Substitutional Fe on the Ni site in CoNi2Ga6 (P-3m1) (1 in 8) was studied in r2SCAN meta-GGA, where its mean density of states in a window of roughly ±0.4 eV centred on EF equals 0.489 states/eV per atom, its spin polarisation near the Fermi level equals 0.71 % and its largest atomic spin magnetic moment equals 2.205 Bohr magnetons.
the Hf2PtSi2 (100) surface (P4/mbm) (6.3 Å film) was studied in PET-OMat-S (machine-learned potential), where its surface energy σ equals 1.8 J/m².
P substituting for As in BaTiAs2O8 (P-3) (1 in 6) was studied in r2SCAN meta-GGA, where its a-axis length equals 5.079 Å, its length of lattice vector c equals 7.652 Å, its average distance from the impurity site to the 4 nearest atoms equals 1.539 Å and its volumetric strain based on volume per atom equals -0.978 %.
A neutral Pt vacancy defect in Fe4PtPd3 (Cmmm) (32-atom cell) was studied in r2SCAN meta-GGA, where its mean density of states in a window of roughly ±0.4 eV centred on EF equals 0.646 states/eV per atom, its spin polarisation near the Fermi level equals -59.58 %, its net magnetic moment of the simulation cell (spin only) equals 55.18 Bohr magnetons and its largest atomic spin magnetic moment equals 3.197 Bohr magnetons.
Within rVV10, a sheet of Hf2TaSSe5 (Cm) (1 layer) is found to have an energy of cleavage of 0.4 J/m².
Neutral interstitial In in InYAl2N4 (P3m1) (under +3% of biaxial strain in the (0001) plane (on the ordered crystal's own axes), 32-atom cell) was studied in DFT (PBEsol), where its maximum displacement of a host atom from its unrelaxed position equals 2.210 Å.
Within HSE06 hybrid DFT, substitutional Ni on the Pd site in Mg5Pd (P31m) (1 in 12) is found to have a mean density of states in a window of roughly ±0.4 eV centred on EF of 0.333 states/eV per atom.
Within r²SCAN+D3(BJ)-ATM, the LaAuO (101) surface (P4/nmm) (10.6 Å film) is found to have an electron affinity (EA) of 3.2 eV.
Zr5C2N3 (I4/mmm) was studied in DFT (PBEsol) (remark: without LO-TO splitting), where its highest phonon wavenumber at q = 0 (without LO–TO splitting) equals 569 1/cm.
A neutral Rb vacancy defect in ordered Cs1.5Rb0.5HgSn (Pm) (32-atom cell) was studied in DFT (PBEsol) (remark: doubtful: the moment doesn't fit the electron count, so bands are partly filled on this k-mesh), where its net magnetic moment of the simulation cell (spin only) equals 0.747 Bohr magnetons and its largest atomic spin magnetic moment equals 0.040 Bohr magnetons.
Substitutional Ba on the K site (site 1 of 2) in K2ScTlI6 (R3) (1 in 8) was studied in DFT-LDA, where its net magnetic moment of the simulation cell (spin only) equals 0.974 Bohr magnetons and its largest atomic spin magnetic moment equals 0.205 Bohr magnetons.
Within r2SCAN meta-GGA, Nb substituting for Zr in Hf3ZrRh2 (P4mm) (1 in 4) is found to have an a-axis length of 3.251 Å, a length of lattice vector c of 10.54 Å, an average distance from the impurity site to the 14 nearest atoms of 3.087 Å and a volumetric strain based on volume per atom of -0.966 %.
Within DFT (PBEsol), the Mn4Co3Ni (100) surface (I4/mmm) (4.0 Å film) is found to have a surface energy σ of 2.6 J/m².
A (100) film of K2PdS2 (about 9 Å thick, with Rb for the outermost K) was studied in HSE06 hybrid DFT (remark: doubtful: this k-mesh is coarse for a metal), where its electron work function equals 2.3 eV.
Within r2SCAN meta-GGA, substitutional Na on the Zr site (14-fold site) in Zr3Pt5 (P4/mmm) (1 in 12) is found to have an a-axis length of 3.487 Å, a length of lattice vector c of 11.68 Å, an average distance from the impurity site to the 14 nearest atoms of 3.108 Å and a volumetric strain based on volume per atom of -0.210 %.
A neutral Sb-on-Ge antisite defect in V6GeSb (Pm-3) (32-atom cell, from the pure elements) was studied in HSE06 hybrid DFT (remark: doubtful: it includes the strain energy of another functional's geometry), where its defect formation enthalpy ΔHf equals 0.0 eV.
Within r2SCAN meta-GGA, La substituting for Ba in BaPtCu (P-6m2) (1 in 8) is found to have an energy of substitution of -0.7 eV.
A neutral Ir vacancy defect in iridium trioxide (R-3c) (32-atom cell) was studied in r2SCAN meta-GGA, where its average outward breathing displacement of the defect's nearest neighbours equals 0.127 Å and its maximum displacement of a host atom from its unrelaxed position equals 0.170 Å.
The (110) surface of PtSi2 (Pnnm) (12.3 Å film) was studied in HSE12+SOC, where its calculated E_gap equals 0.0 eV.
the Ca2Sc2Sb2P (100) surface (I4/mmm) (12.1 Å film) was studied in MACE-MPA-0 (machine-learned potential), where its surface energy σ equals 0.7 J/m².
Within HSE06 hybrid DFT, Cr4AgZnTe5Se3 (Cm) is found to have a calculated E_gap of 0.0 eV.
Within HSE06 hybrid DFT, the Y2Cr2CSi2 (100) surface (C2/m) (4.3 Å film) is found to have a net spin moment of 1.2 μB/atom.
the CaCo2As2 (100) surface (P4/nmm) (6.1 Å film) was studied in DFT-LDA, where its electron work function equals 3.9 eV.
Mg2Pd3Sb (P-3m1) was studied in r2SCAN meta-GGA, where its a-axis length equals 4.535 Å and its length of lattice vector c equals 11.18 Å.